First-principles data

Formula & Space group & Theory & Result \\
\hline
GaRh$_5$Mg$_4$ & P4/mmm & DFT-r2SCAN & average volume per atom 14 Å^3/atom \\
HfCoPdAl & F-43m & DFT-r2SCAN & magnitude of the Co spin magnetic moment with spin-orbit coupling 1.58 μ_B \\
RbInGa2Cl8 & P-3 & r²SCAN+rVV10 shifted to the HSE06 gap & direct absorption onset at α = 1 μm⁻¹ 4.54 eV; calculated energy difference ΔE (absorption onset minus band gap) 0.02 eV; direct absorption onset at α = 10 μm⁻¹ 4.84 eV; direct-transition absorption coefficient α(589 nm) 0.00 per μm; ideal solar cell efficiency for a 0.5 μm thick absorber with direct absorption only 0.0 % \\
Rb$_2$SrSe$_2$O$_8$ & R$\bar{3}$m & DFT-r2SCAN & number of 4p electrons per rubidium atom in filled states 6.0; occupied Rb 4p band center relative to the valence band maximum -7.93 eV; number of 4p electrons per selenium atom in filled states 1.4; occupied Se 4p band center relative to the valence band maximum -4.75 eV; number of 2p electrons per oxygen atom in filled states 5.0; occupied O 2p band center relative to the valence band maximum -1.71 eV \\
Zn$_4$Rh$_4$La$_3$ & Immm & DFT-r2SCAN & closest Rh–Zn contact distance 2.58 Å; closest La–Rh contact distance 2.98 Å \\
Np$_3$GaK$_2$O$_{12}$ & P$\bar{1}$ & r²SCAN+U & closest Np–O contact distance 1.91 Å; closest Ga–O contact distance 1.94 Å; closest K–O contact distance 2.78 Å \\
Pd$_2$Co & C2/m & DFT-r2SCAN & logarithmic volume derivative of the magnetic moment 0.04; bulk modulus of elasticity 176 GPa \\
TlPr$_3$ & Pm$\bar{3}$m & DFT-r2SCAN & unscreened Drude ħω_p 3.25 eV; ħω of the lowest plasmon 10.59 eV; Q$_{LSP}$ (−ε′/ε″) at 633 nm 0.41; α$_s$ (opaque sample) 39 %; T$_{vis}$ of a 10 nm film 24 %; average interband dielectric loss factor ε″ over the 800–2500 nm band 39 \\
AgCuCoLa$_2$ & P2$_1$/m & DFT-r2SCAN & stiffness matrix element C$_{44}$ 20.9 GPa; stiffness matrix element C$_{55}$ 19.2 GPa; stiffness matrix element C$_{66}$ 26.0 GPa; stiffness matrix element C$_{15}$ 1.7 GPa; stiffness matrix element C$_{25}$ 8.3 GPa; stiffness matrix element C$_{35}$ 4.4 GPa \\
Pt$_2$TaMg & Pmm2 & DFT-r2SCAN & unscreened Drude ħω_p 5.45 eV; lowest unscreened intraband plasma energy over electric-field directions 4.89 eV; ħω of the lowest plasmon 14.56 eV; Q$_{LSP}$ (−ε′/ε″) at 633 nm 0.23; α$_s$ (opaque sample) 40 %; T$_{vis}$ of a 10 nm film 28 % \\
C$_9$H$_4$I$_2$OS$_2$ & P2$_1$/c & r²SCAN+rVV10 & formation energy from the elements 0.1 eV atom⁻¹ \\
ZrRb$_2$Te$_3$O$_{12}$ & R$\bar{3}$m & DFT-r2SCAN & average volume per atom 15 Å^3/atom \\
V$_7$Se$_{12}$ & C2/m & r²SCAN+rVV10 & ⟨V$_{Bader}$⟩(V) 10.2 Å³; ⟨V$_{Bader}$⟩(Se) 25.2 Å³ \\
Ir$_5$Fe & P$\bar{6}$2m & DFT-r2SCAN & net spin moment 0.0 Bohr magnetons per atom \\
PdCo$_2$Rb$_2$S$_4$ & C2/m & DFT-r2SCAN & largest spin magnetic moment in an atom-centered sphere 1.07 μ_B \\
BaZnGa6 & P4/mmm & DFT-r2SCAN & nearest-neighbour spacing d(Ga–Ga) 2.58 Å; closest Zn–Ga contact distance 2.64 Å; closest Ba–Ga contact distance 3.46 Å \\